Simulation summary

| Compound | Symmetry | Theory | Remark | Top optical phonon [cm-1] |
|---|---|---|---|---|
| tetragonal Bi₂InAu₂Ag | No. 115 | WC | without LO-TO splitting | 137 |